First-principles data

Compound & System & Method & Remark & Result \\
\hline
hydroxylated α-cristobalite SiO$_2$(101) (single silanols, 4.9 OH/nm²) & C atom (in C8H21HfN2S; bonded to 2 H, N and C; one of 4 alike) of the adsorbed product of the step O-Hf(NEt2)3* + H2S → O-Hf(NEt2)2(SH)* + HNEt2 (earlier: Hf(NEt2)4 binds at O-H and loses NEt2 as HNEt2), coverage 0.61 per nm² & r²SCAN+rVV10 & the product may have lower forms & bond length d(C-H) 1.10 Å; bond length d(C-N) 1.47 Å; bond length d(C-C) 1.53 Å; z − z(top heavy atom of the adsorbate-free surface) 2.1 Å \\
hydroxyl-terminated bixbyite In$_2$O$_3$(111) with 3.4 bridging OH groups per square nanometer & C atom (bonded to H and 2 O, and to O of the surface) of intact adsorbed HCOOH, coverage 0.56 per nm² & r²SCAN+rVV10 & at best metastable, as a reacted form is lower & bond length d(C-H) 1.10 Å; length of the shortest carbon–oxygen bond 1.34 Å; maximum C–O bond length 1.45 Å; carbon–oxygen bond distance to the surface 1.42 Å; z − z(top heavy atom of the adsorbate-free surface) 0.6 Å \\
clean Cu(111) & C atom (bonded to 2 H, O and C; one of 3 alike) of intact adsorbed (3-aminopropyl)triethoxysilane, coverage 0.67 per nm² & r²SCAN+rVV10 & - & bond length d(C-H) 1.10 Å; bond length d(C-O) 1.43 Å; bond length d(C-C) 1.51 Å; z − z(top heavy atom of the adsorbate-free surface) 3.2 Å \\
Si0.5Ge0.5(100), with OH on each dimer's Si and H on its Ge, on alternate sides of the row & C atom (in C8H26N4Sn; bonded to 3 H and N; one of 8 alike) of reacted Sn(NMe2)4 (turned into C8H26N4Sn (with H2 from the slab, on Ge)), coverage 0.82 per nm² & r²SCAN+rVV10 & one random arrangement of the alloy; other products may be lower & bond length d(C-H) 1.09 Å; bond length d(C-N) 1.46 Å; z − z(top heavy atom of the adsorbate-free surface) 1.5 Å \\
hydroxylated monoclinic HfO$_2$($\bar{1}$11) surface (2.3 terminal OH/nm², 2.3 bridging OH/nm²) & C atom (bonded to 3 H and Si; one of 3 alike) of intact adsorbed SiMe3(OH), coverage 0.76 per nm² & r²SCAN+rVV10 & - & bond length d(C-H) 1.09 Å; bond length d(C-Si) 1.86 Å; z − z(top heavy atom of the adsorbate-free surface) 2.1 Å \\